DFT results

SrCaSn2N4 in R-3m by evGW0 from PBE → lowest direct quasiparticle bandgap at the evGW₀ level 2.41 eV